Calculated properties

| crystal | symmetry | case | functional | remark | result |
|---|---|---|---|---|---|
| a-InGaZnO (In:Ga:Zn = 2:1:3) | - | Zn atom (bonded to 5 O at 1.95 to 2.41 Å), defect-free, quenched sample 4 | r²SCAN | such values missed their lab check; a learned potential made the glass | quadrupole coupling C_Q of ⁶⁷Zn 16.9 MHz; field-gradient asymmetry η 0.59 |
| 4H-SiC | P63mc | P on Si's site next to interstitial F, 4H polytype, charge +1, spin 1/2, on the quasi-cubic site of Si, about C1 symmetry | HSE | this charge is never the stable one | net spin on all the C atoms 0.84 electrons; net spin on all the F atoms 0.09 electrons; net spin on all the P atoms 0.01 electrons; net spin on all the Si atoms 0.07 electrons |
| rutile (O$_{2}$Ti) | - | $\mathrm{Pt_{Ti}}$ defect, charge +1, spin 1/2, about C1 symmetry, nucleus: O with 3 Ti at 1.92 to 2.05 Å, 2.77 Å from the atom with the most spin | HSE | the sign means little, as η is near 1 | quadrupole coupling eQVzz/h of ¹⁷O 1.48 MHz; field-gradient asymmetry η 1 |
| hydroxylated α-cristobalite SiO$_{2}$(101) (single silanols, 4.9 OH/nm²) | - | reaction O-WF5* + tBuOH → O-WF4(OtBu)* + HF (co-reactant's ligand exchange; following O-H* + WF6 → O-WF5* + HF; the grafted W is bonded to one O of the surface), 1.63 nm² cell | r2SCAN+rVV10 | - | length of the new W-O bond in the product 1.80 Å |
| Ta$_{2}$O$_{5}$ glass | - | reaction Ta-O + H2S → Ta-SH + H-O of one molecule with one Ta-O bond, at one 1.94 Å bond picked for a low product, with the attacked Ta bonded to 6 O, and the leaving O to 2 Ta at an angle of 133° to the bond | r2SCAN+rVV10 | this method missed its lab check on reaction energies; a learned potential made the glass; other bonds change too; the search is unsure in glasses with a metal; the attacked bond doesn't fully break | free energy of reaction (each gas at 1 bar, 25 °C) 0.52 eV; free energy of reaction (each gas at 1 bar, 400 °C) 1.18 eV; free energy of reaction (each gas at 1 bar, 900 °C) 2.01 eV |
| Ru(0001), with a quarter layer of O in hcp hollows (2×2) | - | O atom (in C12H9Co2O6; bonded to C; O-C 1.14 Å; one of 2 alike) of reacted dicobalt hexacarbonyl tert-butylacetylene (split into C12H9Co2O6 (on O and Ru) and H (on Ru)), coverage 0.57 per nm² | r2SCAN ΔSCF on r2SCAN+rVV10 geometries | its lab check passed, but had no case like this; other products may be lower | core-level O 1s binding energy (from the Fermi level, calibrated to one measured line) 532.54 eV |
| diamond-cubic Ge | Fd-3m | Pt on Ge's site, at the measured lattice, charge -1, spin 1/2, about Cs symmetry, nucleus: Ge with 4 Ge at 2.45 to 2.49 Å, 3.85 Å from the atom with the most spin, mean of 2 alike | PBEsol on HSE06 geometries | not a gapped ground state in this method; sensitive to the k-mesh | net spin on the atom (in its Voronoi cell) 0.011 electrons |
| TiC | Fm-3m | interstitial Nb | r²SCAN | not checked against measurements; it pushes an atom of Ti off its site | solution energy (against bulk Nb) 7.86 eV |
| gas-phase ligand exchange Rh(Me-amd)(CO)2 + Zn(C2H5)2 → Rh(C2H5)(CO)2 + Zn(Me-amd)(C2H5) | - | Me-amd: N,N'-dimethylacetamidinate | PBE0-D3(BJ)//ωB97X-D3(BJ) | not checked against measurements; the saddle lies below the separated products | activation enthalpy at 298 K (from separated reactants, singlet path) -3.2 kJ/mol |
| α-AlF3(11-20) | - | ligand transfer F* + B(CH3)3 → CH3* + BF(CH3)2, which hands CH3 to a top Al atom (originally bonded to 5 F), 1.39 nm² cell | transition-state theory on ωB97M-V//r2SCAN+rVV10 | r2SCAN+rVV10 missed its lab check on barriers; the products lie above the transition state | log10 of the rate of crossing the barrier in s⁻¹ (from the gas at 1 Torr, per free site, 150 °C) 2.1; log10 of the rate of crossing the barrier in s⁻¹ (from the gas at 1 Torr, per free site, 250 °C) 1.7; log10 of the rate of crossing the barrier in s⁻¹ (from the gas at 1 Torr, per free site, 350 °C) 1.4; log10 of the rate constant of crossing the barrier in s⁻¹ (from the adsorbed state, 150 °C) 9.3; log10 of the rate constant of crossing the barrier in s⁻¹ (from the adsorbed state, 250 °C) 10.2; log10 of the rate constant of crossing the barrier in s⁻¹ (from the adsorbed state, 350 °C) 10.9 |
| Ge–Sn bond oxidation by peracetic acid in water (Ge(OH)$_{3}$–SnH$_{3}$ cluster model of GeSn) | - | 3 further explicit waters, etchant at 1 mol/L, multistep oxidation | ωB97M-V/C-PCM//B3LYP-D4 | this method missed its lab check; a structure keeps a stray imaginary mode | Gibbs energy of the first transition state relative to the separated reactants (Ge-O forms, 25 °C) 82.1 kJ/mol |
| one antimony atom incorporated on the silicon sublattice of ScSi at 5.4 Å below the scandium-terminated (010) face | - | axes c < a < b | rev-vdW-DF2 | this method missed its lab check on pure metals; run without spin, though it may be magnetic | substitution energy (Sb taken from gaseous SbH3 minus 3/2 H2, Si returned to solid Si) -0.72 eV |
| SiH$_{2}$Cl$_{2}$ adsorbed on the Cp-precovered, Co/Si-terminated CoSi(100) surface (1.9 Cp/nm²) | - | 1.56 nm² cell | rev-vdW-DF2 | - | shortest bond from adsorbate Si to surface Co 2.19 Å; shortest bond from adsorbate H to surface Co 1.53 Å; shortest bond from adsorbate Cl to surface Co 2.38 Å; longest Cl-Si bond length within the adsorbate 2.30 Å; longest Si-H bond length within the adsorbate 1.87 Å |
| a-InGaZnO (In:Ga:Zn = 4:1:1) | - | In atom (neighbours O at 2.10, 2.12, 2.15 and 2.23 Å; H at 1.84 Å; nearest metal In at 3.17 Å; 1.84 Å from the defect) at an O vacancy holding two H (charge 0; as two H on metals; the missing O was bonded to 3 In and 1 Zn; nearest metals In at 2.2 Å, Zn at 2.2 Å, In at 2.3 Å, In at 2.5 Å and Ga at 3.2 Å) | LAK on r2SCAN geometries | such values missed their lab check, which had only other elements; a learned potential made the glass | quadrupole coupling C_Q of ¹¹⁵In 304 MHz; field-gradient asymmetry η 0.73 |
| β-ZrF$_{4}$(100) bearing one additional ZrF$_{4}$ unit | - | reaction ZrI2* + 2 F* → ZrF2I2(g) at the added Zr atom (originally bonded to 6 F), 1.54 nm² cell | HSE06-D3(BJ)//r2SCAN+rVV10 | not checked against measurements | desorption energy of the etch product 1.74 eV |
| uncoated MgO(100) substrate | - | ordered monolayer of the carboxylic acid C13H26O2 (R-COOH → RCOO* + H*, R = dodecyl, H* on a surface anion) | optB88-vdW on rev-vdW-DF2 geometries | this kind of calculation missed its lab check | packing density with the lowest energy per molecule (out of 3.25, 3.79 and 4.55) 4.55 molecules/nm² |